DFT results

Within PBE, WMoS2Te2 (P-6m2) (remark: doubtful: it includes the strain energy of another functional's geometry) is found to have a formation energy of -0.42 eV per atom.

NbO4Zr (P21, #4) was studied in PBE (remark: doubtful: it includes the strain energy of another functional's geometry), where its formation energy equals -2.87 eV per atom.

Within PBEsol, SSn6 (P-31c, #163) (remark: doubtful: it includes the strain energy of another functional's geometry) is found to have a formation energy of -0.11 eV per atom.

Within BLYP, ordered InGa0.5Al0.5Se3 (P-6m2, #187) (remark: doubtful: it includes the strain energy of another functional's geometry) is found to have a formation energy of -0.48 eV per atom.

Within PET-MAD-S 1.6 (machine-learned potential), ordered Ga0.75Al0.25P0.75As0.25 (P3m1, #156) is found to have a formation energy of -0.54 eV per atom.

LiGaSe2 (R3m) was studied in r2SCAN+D3(BJ) (remark: doubtful: it includes the strain energy of another functional's geometry), where its formation energy equals -0.93 eV per atom.

Within PBE, Dy2VAu2 (P4/mbm) is found to have a formation energy of -0.42 eV per atom.

ordered BaZr0.5Hf0.5O3 (P4/mmm, #123) (Pmmm initial structure) was studied in vdW-DF-cx (remark: doubtful: it includes the strain energy of another functional's geometry), where its formation energy equals -3.73 eV per atom.